Computed values

HCOOH on Si0.5Ge0.5(100) whose Si–Ge dimers carry OH on Si and H on Ge, alternating sides along the row, coverage 0.82 per nm², intact
functional: HSE06-D3//r2SCAN+rVV10
remark: not checked against measurements; one random arrangement of the alloy
ΔE_ads (negative means binding): -0.82 eV

H2 adsorbed on Al-terminated Ni2Al3(10-11)
functional: optB88-vdW//rev-vdW-DF2
remark: the same calculation in rev-vdW-DF2 missed its lab check
binding energy to the surface (negative if bound): -0.06 eV

V_Ga near the interface of SiO2 on the polar faces of Al0.25Ga0.75N, 3.9 Å into the Al0.25Ga0.75N from interface 2, the N face, (000-1), of Al0.25Ga0.75N against SiO2, at a site bonded to 4 N, Fermi level at the VBM of Al0.25Ga0.75N, against α-Ga
functional: HISS
remark: one site in one model; the defect moves or rebonds away from this site; not converged with the cell's size; a hybrid's energy for a metal is a doubtful reference; not checked against measurements
ΔEf, charge state +3: 3.26 eV

Cl-decorated O vacancy near the interface of amorphous HfO2 on amorphous SiO2, 1.2 Å into the amorphous HfO2 from interface 1
functional: hybrid DFT (HSE06)
remark: one site in one model; not checked against measurements
binding energy with respect to atomic Cl (positive = exothermic binding), q = 0 → 0: 3.63 eV
binding energy Eb referenced to an isolated Cl atom, positive for a bound state, for the Fermi level at the conduction band minimum of amorphous HfO2: 4.48 eV

interstitial O atom close to the interface of a-Al2O3 with bixbyite-type In2O3(001), 7.5 Å into the bixbyite In2O3 from interface 1, bonded to 1 In + 2 O at charge +2, bonded to 4 In at charge -2
functional: hybrid DFT (HSE06)
remark: one site in one model; shallow levels aren't counted; the defect moves or rebonds away from this site; its depth differs with its charge
q_stable (EF = E_VBM of bixbyite In2O3): 2 e
q_stable (EF = E_CBM of bixbyite In2O3): -2 e

the reaction HfCpCl3(g) + SiH3CH3(g) → HfSi(s) + 8/7 CpH(g) + 2/7 CH4(g) + 3 HCl(g)
functional: optB88-vdW//rev-vdW-DF2
remark: this method missed its lab check, putting depositions too far uphill
ZPE-uncorrected reaction energy (electronic energies only): 4.76 eV
reaction free energy at 200 °C with each gas at 1 bar: 3.28 eV
reaction free energy at 300 °C with each gas at 1 bar: 3.00 eV
reaction free energy at 400 °C with each gas at 1 bar: 2.71 eV

a-InGaZnO (In:Ga:Zn = 5:1:6), O atom (bonded to 3 In and 1 Zn; 3.25 Å from the defect) at an O vacancy (charge 0; the missing O was bonded to 4 Zn; nearest metals Zn at 1.6 Å, Zn at 1.6 Å, Zn at 1.7 Å, Zn at 2.1 Å and Ga at 3.5 Å)
functional: HSE06 on r2SCAN geometries
remark: such values missed their lab check; a learned potential made the glass
¹⁷O C_Q: 1.72 MHz

gas-phase reaction Mo(MeCp)(CO)(NO) + SiF(OH)(OSiH3)2 → MoH(OSiF(OSiH3)2)(MeCp)(CO)(NO), second reactant: a molecular model of a silanol beside a fluoride; surface modeled: silica
functional: transition-state theory with Eckart tunneling on PBE0-D3(BJ)//ωB97X-D3(BJ)
remark: not checked against measurements; overstated, as the saddle lies below the reactants
log10(k∞/cm³ molecule⁻¹ s⁻¹) at 100 °C: -12.5
log10(k∞/cm³ molecule⁻¹ s⁻¹) at 200 °C: -13.6
log10(k∞/cm³ molecule⁻¹ s⁻¹) at 300 °C: -14.3
log10(k∞/cm³ molecule⁻¹ s⁻¹) at 400 °C: -14.8

dissociation of adsorbed SiBr2CH3 into adsorbed SiBrCH3 and Br on Mo(110)
functional: RPBE//rev-vdW-DF2
remark: not checked against measurements
ΔE of reaction with adsorbates at infinite separation: -2.08 eV

hydrogen-terminated germanium (111) with one hydrogen atom on every surface atom, band of the Ge-H stretch of GeH bonded to three Ge (5 modes per cell) at the reacting site before the step Ge-H* + MoO2Cl2 → Ge-MoO2Cl* + HCl, 1.2 nm² cell
functional: r2SCAN+rVV10
remark: not checked against measurements
out-of-plane IR intensity per cell: 130 km/mol

gaseous NiH(dmamp), name: (1-dimethylamino-2-methyl-2-propoxo)hydridonickel
functional: G0W0@ωB97X-D3(BJ)//ωB97X-D3(BJ)
remark: not checked against measurements
binding energy of occupied level 13, counted from the highest, with levels of like energy grouped: 11.8 eV
binding energy of occupied level 14, counted from the highest, with levels of like energy grouped: 11.9 eV
binding energy of occupied level 15, counted from the highest, with levels of like energy grouped: 12.0 eV
binding energy of occupied level 16, counted from the highest, with levels of like energy grouped: 12.3 eV
binding energy of occupied level 17, counted from the highest, with levels of like energy grouped: 12.3 eV
binding energy of occupied level 18, counted from the highest, with levels of like energy grouped: 12.6 eV

bare Si(001) slab with the (2×1) reconstruction, band of the symmetric B-H stretch of BH2 bonded to Si and Sn (one mode per cell) at the reacting site after the step BH3(g) → BH2* + H* (at the two atoms of one dimer (bare Si and bare Sn)), 2.4 nm² cell
functional: rev-vdW-DF2
remark: not checked against measurements; the product may have lower forms
out-of-plane IR intensity per cell: 17 km/mol

Mo-for-Si substitution at the (131) twin boundary of C54-TiSi2, 2.74 solute atoms per nm², with a the shortest axis and c the longest
functional: r2SCAN + Landauer transport
remark: this method missed its lab check on pure metals' clean boundaries; may not be converged
solute contribution to the specific grain boundary resistance: 0.37 fΩ m²
area-normalized resistance: 2.31 fΩ m²
electron reflection coefficient R (mean): 59.1 %
ballistic Landauer conductance per unit area: 0.2552 ×10¹⁵ S/m²

clean α-Al2O3(1-102) surface, ordered monolayer of the alcohol C8H18O (R-OH → RO* + H*, R = octyl, H* on a surface anion)
functional: rev-vdW-DF2
remark: not checked against measurements; a small difference, which magnifies errors
energy change per molecule added on taking the packing density from 2.74 to 4.11 per nm² (negative if energy is released): -2.6 eV

amorphous Ga-Zn mixed oxide with a molar Ga-to-Zn ratio of 1:1, O atom (neighbours Ga at 1.80 Å (which has 4 O), Zn at 1.91 Å (4 O), Zn at 1.95 Å (5 O)), defect-free, quenched sample 6, 1 eV broadening, energy scale calibrated to ZnO's measured peak
functional: r2SCAN with a full core hole
remark: not checked against measurements; a learned potential made the glass
O K-edge XAS peak cross-section (1st of 3 peaks): 1.06 Mb
maximum cross-section σ_max of O K-edge absorption peak 2 of 3: 0.67 Mb
O K-edge absorption cross section at the 3rd of 3 peaks: 0.43 Mb

amorphous In-Ga oxide (In:Ga = 1:5), O atom (bonded to 3 Ga; 3.65 Å from the defect) at an O vacancy holding one H (charge -1; as H on metal; the missing O was bonded to 3 Ga; nearest metals Ga at 1.8 Å, Ga at 1.8 Å, Ga at 2.0 Å, Ga at 3.3 Å and Ga at 3.6 Å)
functional: DFT (r2SCAN)
remark: such values missed their lab check; a learned potential made the glass; metals trap two of the electrons, and in HSE06 such forms are almost never as stable as charge +1
¹⁷O C_Q: 6.75 MHz
asymmetry ηQ of the quadrupole coupling tensor: 0.15

reaction Ir(MeCp)(cod)* → Ir(cyclo[CCH2CH2CHCHCH2CH2CH])(MeCp)* + H* on Ir(211), cod: 1,5-cyclooctadiene
functional: harmonic transition-state theory on RPBE//rev-vdW-DF2
remark: an adsorbate's ring lies on the surface, and has nearly left its metal
log10 k_fwd (s⁻¹) at 200 °C: 10.1
log10 k_fwd (s⁻¹) at 300 °C: 10.6
log10 k_fwd (s⁻¹) at 400 °C: 11.0
base-10 logarithm of the per-site reverse rate constant in s⁻¹ at 300 °C and unit coverages: -3.5

oxidation of the Si–Si bond in the silicon cluster model Si(SiH3)2F-SiH3 by ClO⁻ in aqueous solution, 3 further explicit waters, etchant at 1 mol/L, multistep oxidation
functional: LC-ωPBE-D3(BJ)/SMD//B3LYP-D4
remark: this method missed its lab check; rough, as its top isn't a saddle; only the oxidant's O transfer was searched, and its Cl transfer may be much faster
Gibbs free energy barrier at 25 °C (largest rise from the reactants or any preceding minimum): 57.5 kJ mol⁻¹
base-10 logarithm of the per-bond Eyring rate in s⁻¹ at 25 °C and an etchant concentration of 1 mol L⁻¹: 2.7

hydroxylated monoclinic ZrO2(001), with 7.5 bridging OH per nm², surface O atom (bonded to 2 Zr, and to Al of the adsorbate; accepting an H bond from O; 0.2 Å below the adsorbate-free surface's top heavy atom) beside the adsorbed product of the step O-H* + AlEt3 → O-AlEt2* + C2H6, coverage 0.93 per nm²
functional: PBEsol ΔSCF on r2SCAN+rVV10 geometries
remark: its lab check passed, but had no case like this; the product may have lower forms
O 1s BE (vs. E_vac of the adsorbate-free surface, one-point calibration to experiment): 535.32 eV
O 1s binding energy shift relative to the substrate peak: 0.19 eV

the gas-phase silylation Sc(Me-amd)3 + SiH4 → Sc(Me-amd)2(SiH3) + HMe-amd, HMe-amd: N,N'-dimethylacetamidine, Me-amd: N,N'-dimethylacetamidinate
functional: PW6B95-D3(BJ)//ωB97X-D3(BJ)
remark: not checked against measurements
enthalpy change from reactants to products at 298 K: 165.4 kJ mol⁻¹

HfO2 (Pca21), Si on Hf's site next to interstitial O, charge 0, C1 symmetry, local vibrational mode: the only one, mainly a stretch of O-O
functional: HSE06 at r2SCAN's lattice
remark: its lab check passed, but had no case like this; the structure may be metastable in r2SCAN
wave number within the harmonic approximation: 1120 cm-1

niobium(IV) carbide (NbC) (Fm-3m), vacancy-mediated migration of vanadium, on Nb's site, paired with a vacancy of Nb
functional: optB86b-vdW on r2SCAN geometries
remark: not checked against measurements
impurity–vacancy binding energy (positive if attractive): 0.04 eV

a single Ru adatom at a close-packed step of Ni(100)
functional: transition-state theory on r2SCAN+rVV10 with RPBE's prefactor
remark: this method missed its lab check on barriers; the adatom is metastable, as it's lower once it enters or rearranges the surface
k_terrace per path for hopping (T = 25 °C): 0.012 s⁻¹
k_terrace per path for hopping (T = 100 °C): 9.0 s⁻¹
k_terrace per path for hopping (T = 250 °C): 18000 s⁻¹
k_terrace per path for hopping (T = 400 °C): 1.2e+06 s⁻¹

O vacancy near the interface of SiO2 on strain-relaxed Si0.25Ge0.75(001), 4.0 Å into the amorphous SiO2 from interface 1, at a site bonded to 2 Si
functional: DFT (r2SCAN)
remark: one site in one model; shallow levels aren't counted
equilibrium defect charge state across the full band gap of Si0.25Ge0.75: 0.00 e